Calculated properties

MACE-MPA-0 (machine-learned potential) predicts that La₂Cu₂AlGa₅ [Amm2] has a modulus of rigidity (Hill average) of 42.14 GPa, a Young's modulus (Voigt–Reuss–Hill average) of 105.7 GPa, a maximum zone-centre phonon frequency ω_max of the modelled cell of 285.8 cm-1, a ΔH_mix relative to LaCuGa₃ (I4mm) and LaCuAl₃ (I4mm) of 11.85 meV/atom, a Poisson's ratio (Voigt–Reuss–Hill average) of 0.254 and an isotropic aggregate V_P of 4.402 km s⁻¹. PET-OMat-S (machine-learned potential) predicts that LaRuIn₄ [Pmma] has a modulus of rigidity (Hill average) of 33.25 GPa, a Young's modulus (Voigt–Reuss–Hill average) of 86.07 GPa, a Poisson's ratio (Voigt–Reuss–Hill average) of 0.294, an isotropic aggregate V_P of 3.767 km s⁻¹, a transverse sound velocity v_t of the polycrystalline aggregate of 2.034 km s⁻¹ and a θ_D from the mean sound velocity of 234.1 K. SevenNet-l3i5 (machine-learned potential) predicts that Ru8GeSi7 [P4/mmm] has a modulus of rigidity (Hill average) of 61.15 GPa, a Young's modulus (Voigt–Reuss–Hill average) of 170.5 GPa, an elastic tensor component C11 of 348.1 GPa, an elastic tensor component C12 of 237.7 GPa, an elastic tensor component C13 of 221.0 GPa and an elastic tensor component C33 of 357.2 GPa. SevenNet-0 (machine-learned potential) gives InAu₃Sn₃ [R3̄] a modulus of rigidity (Hill average) of 3.04 GPa, a Young's modulus (Voigt–Reuss–Hill average) of 8.95 GPa, an elastic tensor component C11 of 61.09 GPa, an elastic tensor component C12 of 49.41 GPa, an elastic tensor component C13 of 45.60 GPa and an elastic tensor component C33 of 55.08 GPa. PET-MAD-S 1.6 (machine-learned potential) gives MgY2Zn2Cd2 [C2/m] a modulus of rigidity (Hill average) of 27.85 GPa, a Young's modulus (Voigt–Reuss–Hill average) of 72.36 GPa, a maximum zone-centre phonon frequency ω_max of the modelled cell of 267.9 cm-1, a ΔH_mix relative to MgY₂Zn₄ (C2/m) and MgY₂Cd₄ (C2/m) of 6.014 meV/atom, a Poisson's ratio (Voigt–Reuss–Hill average) of 0.299 and an isotropic aggregate V_P of 4.027 km s⁻¹. SevenNet-l3i5 (machine-learned potential) predicts that Sc₂ZrN₃ [Immm] has a modulus of rigidity (Hill average) of 131.6 GPa, a Young's modulus (Voigt–Reuss–Hill average) of 326.0 GPa, a Poisson's ratio (Voigt–Reuss–Hill average) of 0.239, an isotropic aggregate V_P of 8.547 km s⁻¹, a transverse sound velocity v_t of the polycrystalline aggregate of 5.008 km s⁻¹ and a θ_D from the mean sound velocity of 726.7 K. SevenNet-l3i5 (machine-learned potential) predicts that Pd₂Si [P4/nmm] has a modulus of rigidity (Hill average) of 28.54 GPa, a Young's modulus (Voigt–Reuss–Hill average) of 81.31 GPa, an elastic tensor component C11 of 206.6 GPa, an elastic tensor component C12 of 161.4 GPa, an elastic tensor component C13 of 145.0 GPa and an elastic tensor component C33 of 320.3 GPa. DFT-HSE06 predicts that CsRb₂Ag₃BiSb [R3m] has a modulus of rigidity (Hill average) of 8.25 GPa, a Young's modulus (Voigt–Reuss–Hill average) of 21.19 GPa, a ΔH_mix relative to CsRb₂Ag₃Bi₂ (R3̄m) and CsRb₂Ag₃Sb₂ (R3̄m) of 0.813 meV/atom, a Poisson's ratio (Voigt–Reuss–Hill average) of 0.283, an isotropic aggregate V_P of 2.242 km s⁻¹ and a transverse sound velocity v_t of the polycrystalline aggregate of 1.232 km s⁻¹. DFT-r2SCAN gives Ba₂Sr₄N₃H₃ [C2/m] a modulus of rigidity (Hill average) of 22.68 GPa, a Young's modulus (Voigt–Reuss–Hill average) of 56.72 GPa, a ΔH_mix relative to Ba₂NH (P3̄m1) and Sr₂NH (P3̄m1) of 3.870 meV/atom, a Poisson's ratio (Voigt–Reuss–Hill average) of 0.251, an isotropic aggregate V_P of 3.898 km s⁻¹ and a transverse sound velocity v_t of the polycrystalline aggregate of 2.249 km s⁻¹. MACE-MPA-0 (machine-learned potential) predicts that Cr₂MoVN₄ [P6̄m2] has a modulus of rigidity (Hill average) of 141.0 GPa, a Young's modulus (Voigt–Reuss–Hill average) of 366.9 GPa, an elastic tensor component C11 of 474.1 GPa, an elastic tensor component C12 of 182.9 GPa, an elastic tensor component C13 of 221.2 GPa and an elastic tensor component C33 of 597.3 GPa. PET-OMAD-S (machine-learned potential) predicts that Ti₃Ir [Fm3̄m] has a modulus of rigidity (Hill average) of 38.37 GPa, a Young's modulus (Voigt–Reuss–Hill average) of 106.7 GPa, an elastic tensor component C11 of 201.3 GPa, an elastic tensor component C12 of 142.8 GPa, an elastic tensor component C44 of 46.01 GPa and a Poisson's ratio (Voigt–Reuss–Hill average) of 0.390. PET-OMat-S (machine-learned potential) gives LaGd₅PtMg₂ [Amm2] a modulus of rigidity (Hill average) of 16.75 GPa, a Young's modulus (Voigt–Reuss–Hill average) of 43.73 GPa, a maximum zone-centre phonon frequency ω_max of the modelled cell of 195.9 cm-1, a Poisson's ratio (Voigt–Reuss–Hill average) of 0.306, an isotropic aggregate V_P of 2.880 km s⁻¹ and a transverse sound velocity v_t of the polycrystalline aggregate of 1.524 km s⁻¹.